Simulation summary

Ni₈Co₁₅B₆ (Fm3̄m, no. 225) by DFT-PBE => a 10.41 angstrom
CuCs₂SbF₆ (P4/mmm, no. 123), under an applied pressure of 5 GPa by DFT-PBEsol => a 4.360 angstrom, length of lattice vector c 8.756 angstrom, ρ 5.638 g cm⁻³, avg. NN distance rNN 2.310 angstrom, minimum first-shell distance around Cu 2.180 angstrom, distance from Cu to its farthest first-shell neighbor 2.180 angstrom
Nb₅TaN₆ (P6̄m2, no. 187), (0001) plane strained biaxially by +2.4% by DFT-PBE => a 3.052 angstrom, length of lattice vector c 16.52 angstrom, ρ 9.090 g cm⁻³, avg. NN distance rNN 2.233 angstrom, minimum first-shell distance around Ta 2.232 angstrom, distance from Ta to its farthest first-shell neighbor 2.232 angstrom
Zr₂SiPb (Pmn2₁, no. 31), uniaxial [010] strain of -2% by DFT-PBEsol => a 3.996 angstrom, length of lattice vector b 7.256 angstrom, length of lattice vector c 5.673 angstrom, ρ 8.435 g cm⁻³, avg. NN distance rNN 2.747 angstrom, minimum first-shell distance around Si 2.707 angstrom